| formula | symmetry | functional | result |
|---|---|---|---|
| triclinic intermetallic Y3CoZn | No. 2 | r²SCAN | average Bader volume of Y 20.1 Å³; average Bader volume of Co 28.2 Å³; average Bader volume of Zn 32.2 Å³ |
| monoclinic C8H7ClFNO | No. 9 | HSE06 | theoretical electronic band gap 4.63 eV |
| cubic intermetallic CaLaPt4 | No. 216 | r²SCAN | ΔHf -1.11 eV atom⁻¹ |
| orthorhombic intermetallic La3InSn2 | No. 62 | r²SCAN | total DOS at the Fermi energy calculated with SOC 0.52 per eV per atom |
| cubic Lu3CdN (lutetium cadmium nitride) | No. 221 | r²SCAN | nearest-neighbour Lu–N distance 2.33 Å; nearest-neighbour Lu–Cd distance 3.30 Å |
| Sc2Pd4Al3 | Cmce | r²SCAN | L* (CIELAB colour) 77; a* 1; CIELAB b* (+ yellow, − blue) 8; chroma in the CIE L*a*b* colour space 8 |
| Ni6As | P4/mmm | r²SCAN | nearest-neighbour Ni–As distance 2.35 Å; shortest Ni–Ni distance 2.47 Å |
| Ba8IrPt3 | R-3m | r2SCAN+rVV10 | average Bader charge of Ba 0.88 e; average Bader charge of Ir -1.95 e; average Bader charge of Pt -1.70 e |
| cubic intermetallic ScPd2Pb | No. 225 | r²SCAN | unscreened Drude plasma frequency ħω_p 4.89 eV; ħω of the lowest plasmon 12.57 eV; plasmonic figure of merit −ε′/ε″ at 633 nm 0.44; solar absorptance αs (opaque) 44 %; visible light transmission (VLT) through a 10 nm film 43 %; avg. Im ε_inter for λ from 800 to 2500 nm 27 |
| triclinic K3H2At3 | No. 2 | r2SCAN+rVV10 | convex hull distance ΔE_hull 36 meV per atom; mass density 4.00 g/cc; formation energy with SOC -0.996 eV atom⁻¹ |
| orthorhombic ZnMnHfS4 (zinc manganese hafnium sulfide) | No. 74 | r²SCAN | magnetic moment per atom 0.00 μB per atom |
| Ti2GeSi3 | C2221 | r²SCAN | bulk elastic modulus 141 GPa |